Computed values

With rVV10, we obtain for HfZrO4 (I41/a) a theoretical band gap of 4.31 eV.
With PBE, we obtain for GeSi7 (#215) ((001)-plane biaxial strain: -3.6%, cell clamped out of plane) a theoretical band gap of 0.15 eV.
Calculations on Ge2CO6 (#5) ((001)-plane biaxial strain: +1.6%, cell clamped out of plane) with HSE06@PBE yield a theoretical band gap of 5.57 eV.
Calculations on CoPt2Ni3Si6 (cobalt platinum nickel silicide) (#99) (biaxial ε∥ = +0.5%, (001) plane) with PBEsol yield a theoretical band gap of 0.00 eV.
With PW91, we obtain for TiMo2 intermetallic (#69) (+2% strain applied along the [010] axis) a theoretical band gap of 0.00 eV.
With PBE, we obtain for AgCu2Pb intermetallic (#216) a theoretical band gap of 0.00 eV.
Calculations on HfWO5 (Pmn21) with HSE06@PBE yield a theoretical band gap of 2.43 eV.
With HSE06@PBE, we obtain for LaYH6O6 (#174) (biaxial ε∥ = -2.4%, (0001) plane) a theoretical band gap of 5.57 eV.
With LDA, we obtain for Mg2GaAl3O8 (Cm) (+2.4% uniaxial strain along [010], other dimensions held) a theoretical band gap of 3.20 eV.
Calculations on Bi3SbSeTe5 (#8) with PBE0@PBE yield a theoretical band gap of 0.88 eV.
Calculations on MgZr2O5 (Cmcm) with r²SCAN yield a theoretical band gap of 4.88 eV.
Calculations on HfVO4 (hafnium vanadium oxide) (#119) (magnetic ordering: ferromagnetic) with RPBE yield a theoretical band gap of 0.00 eV.
Calculations on BaAl2ZrO6 (barium aluminum zirconium oxide) (#121) with SCAN yield a theoretical band gap of 3.37 eV.
With LAK, we obtain for Ca2TiSnO6 (calcium titanium tin oxide) (#225) a theoretical band gap of 3.70 eV.
Calculations on Ti2Nb3MoN6 (titanium niobium molybdenum nitride) (#8) with PBEsol yield a theoretical band gap of 0.00 eV.
With HSE06@PBE, we obtain for SnSiO4 (#3) (+2% strain applied along the [010] axis) a theoretical band gap of 4.08 eV.
Calculations on a freestanding sheet of W3S4Se2 with r²SCAN yield a theoretical band gap of 1.84 eV.
With PBE, we obtain for MgZnO2 (P3m1) (+1.2% biaxial strain in the (0001) plane) a theoretical band gap of 1.58 eV. Experiment gives Mg0.5Zn0.5O (alloy) a band gap of 4.5 eV (film).
Calculations on rutile TiO2 (#136) (-0.8% strain applied along the [001] axis) with r2SCANh yield a theoretical band gap of 3.04 eV. Experimentally, unstrained TiO2 (rutile, P42/mnm) has a band gap of 3.0 eV (bulk).
With PBE+D3(BJ), we obtain for AgCu4As3S4 (#6) (P = 4 GPa) a theoretical band gap of 0.00 eV.
With PBE, we obtain for HfZr2SiO8 (I-4) (+4.5% shear strain between [001] and [100]) a theoretical band gap of 4.07 eV.
With PBEsol, we obtain for Zn3S2Se (#156) (P = 3 GPa) a theoretical band gap of 1.64 eV.
With HSE06, we obtain for rock-salt ScN (Fm-3m) (remark: doubtful: the step to a band edge, which was taken from another method's bands, may not hold here) a theoretical band gap of 0.93 eV. When ScN (Fm-3m) is measured, the band gap is 0.9 eV.
Calculations on MgCd2S2Se (P3m1) with r²SCAN yield a theoretical band gap of 1.62 eV.